Simulation summary

Compound & Space group & Case & Method & Remark & Result & observed \\
\hline
Mg$_{5}$Mn$_{2}$O$_{8}$ & Immm, #71 & (110)-oriented surface & r2SCAN+U & - & surface energy σ 1.00 J/m^2 & - \\
CsSc3Zr4N8 & P3m1 & - & r2SCAN+rVV10 & - & formation energy ΔE$_{f}$ for a 5 nm crystallite -1.800 eV/atom & - \\
C40 TaSi2 & P6422 & (0001) surface & r2SCAN & on (0001), next to Si and Ta & r²SCAN co-adsorption energy of adjacent H$_{2}$ fragments -0.67 eV & - \\
ScBC & P63/mmc & (10-13) surface & r2SCAN & - & electron work function 3.42 eV & - \\
Cs$_{3}$RbPtTe & Pmn2$_{1}$, #31 & (101)-oriented surface & r2SCAN+rVV10 & - & surface energy σ 0.30 J/m^2 & - \\
NaPt2Au3O6 & C2/m & (13-1) surface & r2SCAN & - & surface energy σ 1.03 J/m^2 & - \\
barium aluminate & P$\bar{3}$1m, #162 & - & r2SCAN & - & crystal density 4.18 g/cm3; formation energy with respect to competing phases 10 meV/atom; atomization energy per atom 6.26 eV/atom & BaAl2O4 (P63): density 3.99 g/cm³ \\
Na$_{6}$VO$_{4}$(O$_{2}$)$_{2}$ & P2$_{1}$/m, #11 & - & HSE06 & - & cell volume per atom 14.3 Å3/atom & - \\
ordered Sn$_{0.75}$Ge$_{0.25}$WO$_{4}$ & R3, #146 & - & HSE06 & - & calculated bandgap energy 4.84 eV & - \\
ScInSe$_{2}$ & R$\bar{3}$m, #166 & - & an optimally tuned hybrid (PBE-based, with a spin-orbit correction) & - & offset of the lowest direct gap above the band gap, calculated with the optimally tuned hybrid 0.96 eV & - \\
CePt4Ga & Cmmm & - & r2SCAN & the magnetic order is undecided & magnetic moment 0.15 μB per atom & - \\
SrSiO$_{2}$(OH)$_{2}$ & Cc, #9 & - & HSE06 with spin-orbit coupling where it matters, over all directions & - & CBM effective mass 0.45 m_0 & - \\